Simulation summary

formula  case  functional  remark  result
baddeleyite-type hafnium dioxide  Mo-for-Hf substitution (Mo<sub>Hf</sub>), charge -1, spin 3/2, about C1 symmetry, nucleus: Hf with 7 O at 2.05 to 2.24 Å, 3.16 Å from the atom with the most spin  HSE06 hybrid DFT  -  spin density integrated over the atom's Voronoi cell 0.003 electrons; N<sub>s</sub>↑ − N<sub>s</sub>↓ in the atom's PAW sphere 0.001 electrons; integrated d spin density inside the atomic PAW sphere 0.001 electrons
gaseous BF(OH2)  name: aquafluoroboron  ωB97M-V//ωB97X-D3(BJ)  -  B-centred 2s character of the orbital holding the additional electron in the fragmented anion 36 %; B-centred 2p character of the orbital holding the additional electron in the fragmented anion 23 %; O-centred 2p character of the orbital holding the additional electron in the fragmented anion 14 %; F-centred 2p character of the orbital holding the additional electron in the fragmented anion 7 %; contribution from outside the free atoms' occupied shells to the added electron's orbital in the fragmented anion 19 %; RMS orbital radius r<sub>rms</sub> of the additional electron in the fragmented negative ion 2.0 Å
pristine (010) facet of Pnma NiSi (smallest lattice constant b)  surface Ni atom (bonded to 4 Si, and to O of the adsorbate; 0.1 Å above the adsorbate-free surface's top heavy atom) beside intact adsorbed acetic acid, adsorbed at an areal density of 0.89/nm²  r²SCAN ΔSCF on r²SCAN+rVV10 geometries  its lab check passed, but had no case like this; the thin slab distorts; the surface is metastable, as it has a lower form; its calibration, in a metal, may not carry over; at best metastable, as a reacted form is lower  Ni 2p3/2 BE (vs. E<sub>F</sub>, one-point calibration to experiment) 852.78 eV
reaction Ru(PhEt)(chd)(g) + 5/2 CH3OH(g) → Ru(s) + 7 C2H4(g) + 5/2 CO(g)  PhEt: ethylbenzene, chd: 1,3-cyclohexadiene  r²SCAN+rVV10//rev-vdW-DF2  this method missed its lab check, putting depositions too far uphill  ΔE<sub>elec</sub> of reaction 6.12 eV; ΔG at 200 °C with each gas at 1 bar 0.68 eV; ΔG at 300 °C with each gas at 1 bar -0.32 eV; ΔG at 400 °C with each gas at 1 bar -1.31 eV
gas-phase dissociative ionization e⁻ + GeH3(iPr) → GeH2(iPr)⁺ + H + 2 e⁻  -  PBE0-D3(BJ)//ωB97X-D3(BJ)  not checked against measurements  minimum energy thermochemically required for the reaction at 0 K 10.50 eV
ferroelectric orthorhombic zirconium oxide  Li-for-Zr substitution (Li<sub>Zr</sub>)  HSE06 hybrid DFT  the host's gap may be too narrow  (−1/−3) transition level above the valence band 1.73 eV; (−1/−3) transition level below the conduction band 3.80 eV
Si-Si bond oxidation step in aqueous H<sub>2</sub>O<sub>2</sub> for SiH(OH)-Si on a (100)-like edge of a ten-atom cage cluster cut from bulk Si and terminated with H  3 additional explicit water molecules, 1 M etchant, stepwise oxidation  ωB97M-V/C-PCM//B3LYP-D4  this method missed its lab check  Gibbs free energy of activation ΔG‡ at 25 °C for the greatest climb from the reactants or any previously reached minimum 85.1 kJ/mol; per-bond log10 TST rate (rate in s⁻¹) for 1 M etchant at T = 25 °C -2.1
a-InGaO (In:Ga = 3:1)  In atom (bonded to 5 O at 2.03 to 2.31 Å), quenched structure 4, no defects  LAK on r²SCAN geometries  such values missed their lab check, which had only other elements; a learned potential made the glass  ¹¹⁵In quadrupole coupling C_Q (eQV_zz/h) 269 MHz